Computed values

## model 4 of SiO2 on polar 4H-SiC surfaces, C dangling bond (backed by three C, a C on a Si site of the top layer) with P in place of the C (charge +1; spin moment 1 μB; 0.8 Å into the 4H-SiC from the interface at the Si face (0001) of 4H-SiC; nearest its centre are P at 0.0 Å, C at 1.8 Å and C at 1.8 Å) in a stack
PBEsol on HSE06 geometries results
remark: atoms' shifts narrowly missed their lab check; one small model of the interface
change in C 1s binding energy on introducing the defect (initial-state model, 3-atom average at 1.8 Å from the defect centre): 0.75 eV
change in Si 2p binding energy on introducing the defect (initial-state model, 3-atom average at 3.0 Å from the defect centre): 0.70 eV
defect-induced C 1s BE shift in the initial-state approximation (one atom, 3.1 Å from the defect center): 0.67 eV
change in Si 2p binding energy on introducing the defect (initial-state model, 6-atom average at 3.1 Å from the defect centre): 0.54 eV
change in O 1s binding energy on introducing the defect (initial-state model, 2-atom average at 3.4 Å from the defect centre): 0.47 eV
defect-induced O 1s BE shift in the initial-state approximation (one atom, 3.5 Å from the defect center): 0.44 eV